* Cd2ZnTe3 [Imm2]: Stillinger-Weber (force field) shear modulus (Hill average) 19.94 GPa, Young's modulus (Hill average) 52.21 GPa, Poisson's ratio (Hill average) 0.310, longitudinal speed of sound in a polycrystal 3.523 km/s, transverse speed of sound in a polycrystal 1.851 km/s, elastic Debye temperature 194.1 K
* Ga3PAs2 [P3m1]: PET-OMAD-S (machine-learned potential) shear modulus (Hill average) 38.33 GPa, Young's modulus (Hill average) 96.91 GPa, elastic constant C11 128.6 GPa, elastic constant C12 43.54 GPa, elastic constant C13 34.00 GPa, elastic constant C33 135.8 GPa